First-principles data

Calculations on LuCsO₂ (P6₃/mmc, #194) with DFT (r2SCAN) yield a harmonic average of the effective mass of holes over crystal directions of 1.245 m_0.